Simulation summary

Compound	Symmetry	System	Functional	Remark	Result
ordered Cd₀.₅Zn₀.₅Te	P3m1, no. 156	+1.6% uniaxial deformation along [1-100], cell otherwise fixed	SevenNet-l3i5 (machine-learned potential)	-	ΔE vs. the undeformed cell 1.442 meV atom⁻¹; stress along the uniaxial loading direction (positive for tension) 0.868 GPa
ordered In₀.₆Ga₀.₄As	R3m, no. 160	+1.6% biaxial strain parallel to (11-20), zero out-of-plane strain	DFT (r2SCAN)	-	ΔE vs. the undeformed cell 5.758 meV atom⁻¹; average in-plane normal stress (+ tensile, − compressive) 2.228 GPa
aluminum nitride AlN	-	-0.8% isotropic strain within the (10-10) plane	DFT (PBEsol)	-	ΔE vs. the undeformed cell 1.733 meV atom⁻¹; average in-plane normal stress (+ tensile, − compressive) -3.216 GPa
Sr2TiSnO6	P4mm	+1.5% biaxial strain in the (001) plane	MACE-MPA-0 (machine-learned potential)	-	ΔE vs. the undeformed cell 5.389 meV atom⁻¹; average in-plane normal stress (+ tensile, − compressive) 4.250 GPa
thallium aluminum fluoride TlAlF₄	P4/mmm, no. 123	-1.5% [001] uniaxial strain	RPBE	-	ΔE vs. the undeformed cell 0.752 meV atom⁻¹; stress along the uniaxial loading direction (positive for tension) -1.057 GPa
GeSc₂Se₂Te₂	I-4m2, no. 119	-0.75% isotropic strain within the (001) plane	MACE-MPA-0 (machine-learned potential)	-	ΔE vs. the undeformed cell 1.304 meV atom⁻¹; average in-plane normal stress (+ tensile, − compressive) -1.061 GPa
ruthenium mercury silicide Ru₂HgSi	P4/mmm, no. 123	+2.4% uniaxial deformation along [110], cell otherwise fixed	DFT (PBEsol)	doubtful	ΔE vs. the undeformed cell 7.391 meV atom⁻¹
Rb8SnGeS8	F-43m	+1% uniaxial strain along [001]	DFT (PBEsol)	-	ΔE vs. the undeformed cell 0.214 meV atom⁻¹; stress along the uniaxial loading direction (positive for tension) 0.240 GPa
indium aluminum oxide InAlO₃	P6₃/mmc, no. 194	+0.5% isotropic strain within the (0001) plane	PET-MAD-S 1.6 (machine-learned potential)	-	ΔE vs. the undeformed cell 0.589 meV atom⁻¹; average in-plane normal stress (+ tensile, − compressive) 1.720 GPa
ordered MgSn₀.₅Si₀.₅N₂	I-4, no. 82	+0.75% [100] uniaxial strain	DFT (PBE)	-	ΔE vs. the undeformed cell 0.304 meV atom⁻¹; stress along the uniaxial loading direction (positive for tension) 1.034 GPa
cadmium indium gallium selenide CdInGaSe₄	I-4, no. 82	-4.5% biaxial strain parallel to (110), zero out-of-plane strain	PET-OMat-S (machine-learned potential)	-	ΔE vs. the undeformed cell 28.98 meV atom⁻¹; average in-plane normal stress (+ tensile, − compressive) -4.053 GPa
α-B₆O	-	+1.6% [1-100] uniaxial strain	PET-MAD-S 1.6+D3(BJ) (machine-learned potential)	-	ΔE vs. the undeformed cell 3.018 meV atom⁻¹; stress along the uniaxial loading direction (positive for tension) 8.179 GPa
ordered In₀.₅Ga₁.₅O₃	Cm, no. 8	-1% [100] uniaxial strain	DFT (PBE)	-	ΔE vs. the undeformed cell 0.486 meV atom⁻¹; stress along the uniaxial loading direction (positive for tension) -1.226 GPa
chromium molybdenum nitride CrMoN₂	P-3m1, no. 164	-1.5% isotropic strain within the (11-20) plane	MACE-MPA-0 (machine-learned potential)	-	ΔE vs. the undeformed cell 9.553 meV atom⁻¹; average in-plane normal stress (+ tensile, − compressive) -11.01 GPa
BiYO2Te	I4mm	+1.6% uniaxial strain along [100]	PET-OMat-S+D3(BJ) (machine-learned potential)	-	ΔE vs. the undeformed cell 4.002 meV atom⁻¹; stress along the uniaxial loading direction (positive for tension) 3.544 GPa
ordered In₀.₅GaAl₀.₅O₃	R3, no. 146	+2% [0001] uniaxial strain	MACE-MPA-0 (machine-learned potential)	-	ΔE vs. the undeformed cell 3.110 meV atom⁻¹; stress along the uniaxial loading direction (positive for tension) 4.850 GPa
α-Ga2O3	R-3c	+2% uniaxial strain along [0001]	GFN1-xTB (tight binding)	-	ΔE vs. the undeformed cell 2.309 meV atom⁻¹; stress along the uniaxial loading direction (positive for tension) 3.549 GPa
zinc-blende HfC	F-43m, no. 216	+2.4% uniaxial deformation along [111], cell otherwise fixed	rev-vdW-DF2	-	ΔE vs. the undeformed cell 6.996 meV atom⁻¹; stress along the uniaxial loading direction (positive for tension) 6.011 GPa
ordered In₀.₇₅Ga₀.₂₅P₀.₂₅As₀.₇₅	Pmm2, no. 25	-1.5% [100] uniaxial strain	LAK	-	ΔE vs. the undeformed cell 1.871 meV atom⁻¹; stress along the uniaxial loading direction (positive for tension) -1.386 GPa
ordered GaTe₀.₅Se₀.₅	P3m1, no. 156	+0.8% isotropic strain within the (0001) plane	PBE+D3(BJ)	-	ΔE vs. the undeformed cell 0.810 meV atom⁻¹; average in-plane normal stress (+ tensile, − compressive) 0.697 GPa
ordered W₀.₂₅Mo₀.₇₅Se₂	P-6m2, no. 187	+1.5% biaxial strain parallel to (0001), zero out-of-plane strain	GFN1-xTB (tight binding)	doubtful: it relaxed to a cell whose proportions differ from the given one's by over 8%	ΔE vs. the undeformed cell 4.516 meV atom⁻¹; average in-plane normal stress (+ tensile, − compressive) 2.374 GPa
intermetallic Y₂PtPdBi₂	R3m, no. 160	shear strain of +2.25% between the [11-20] and [1-100] directions	DFT (PBEsol)	-	ΔE vs. the undeformed cell 1.611 meV atom⁻¹; shearing stress (τ) 1.008 GPa
iridium platinum silicide IrPt₃Si₄	Pm, no. 6	shear strain of +1.5% between the [001] and [010] directions	CHGNet 0.3.0 (machine-learned potential)	-	ΔE vs. the undeformed cell -3.020 meV atom⁻¹; shearing stress (τ) -0.014 GPa
Na₂ZnSi₂O₆	Fdd2, no. 43	+2.25% [010] uniaxial strain	DFT (PBE)	-	ΔE vs. the undeformed cell 1.524 meV atom⁻¹; stress along the uniaxial loading direction (positive for tension) 1.727 GPa
intermetallic Fe₇Co	Im-3m, no. 229	+2% isotropic strain within the (001) plane	EAM (force field)	-	ΔE vs. the undeformed cell 5.516 meV atom⁻¹; average in-plane normal stress (+ tensile, − compressive) 3.812 GPa
macedonite (PbTiO₃)	-	-3.6% isotropic strain within the (001) plane	DFT (PBEsol)	-	ΔE vs. the undeformed cell 9.749 meV atom⁻¹; average in-plane normal stress (+ tensile, − compressive) -3.953 GPa
ordered Sc₀.₈In₀.₂N	R-3m, no. 166	+1.6% biaxial strain parallel to (0001), zero out-of-plane strain	BLYP	-	ΔE vs. the undeformed cell 8.100 meV atom⁻¹; average in-plane normal stress (+ tensile, − compressive) 6.795 GPa
hexagonal LaCl₃	-	-2.4% isotropic strain within the (0001) plane	DFT (PBE)	-	ΔE vs. the undeformed cell 4.329 meV atom⁻¹; average in-plane normal stress (+ tensile, − compressive) -0.988 GPa
cesium chromium chloride Cs₂CrCl₄	I4/mmm, no. 139	+1% isotropic strain within the (001) plane	SevenNet-l3i5 (machine-learned potential)	-	ΔE vs. the undeformed cell 0.657 meV atom⁻¹; average in-plane normal stress (+ tensile, − compressive) 0.323 GPa
ordered Mg₀.₅Zn₀.₅O	R-3m, no. 166	-2% isotropic strain within the (0001) plane	rigid-ion Morse (force field)	-	ΔE vs. the undeformed cell 9.063 meV atom⁻¹; average in-plane normal stress (+ tensile, − compressive) -8.078 GPa
ordered In₀.₅Ga₀.₂₅Al₀.₂₅Sb	Cm, no. 8	+1.5% isotropic strain within the (001) plane	MACE-MPA-0 (machine-learned potential)	-	ΔE vs. the undeformed cell 3.126 meV atom⁻¹; average in-plane normal stress (+ tensile, − compressive) 1.008 GPa
WZ AlAs	-	+3% isotropic strain within the (0001) plane	SevenNet-0 (machine-learned potential)	-	ΔE vs. the undeformed cell 17.19 meV atom⁻¹; average in-plane normal stress (+ tensile, − compressive) 3.679 GPa